DFT results

Formula, System, Functional, Remark, Result
the aqueous cleavage of the Sb-O bond of Sb(OH)2-OSb(OH)2 (a cluster model of the native oxide of a III-V compound of Sb) by HF, "3 further explicit waters, etchant at 1 mol/L, associative path", ωB97M-V/SMD//B3LYP-D4, "this method missed its lab check; no saddle was found, so a constrained structure stands in for it", electronic energy change from the separated reactants to transition state 3 (Sb-O bond dissociation) -50.0 kJ/mol
aqueous scission of the silicon–oxygen bond in Si(OSiH₃)F₂-OSiH₃ (a molecular model for SiO₂) by H₃PO₄ in the presence of H₃O⁺, "1 M pre-complexed etchant, +3 explicit H2O, associative route", ωB97M-V/SMD//B3LYP-D4, this method missed its lab check, electronic energy change from the separated reactants to transition state 3 (Si-O bond dissociation) -5.0 kJ/mol; electronic energy change from the isolated reactants to the product complex -18.5 kJ/mol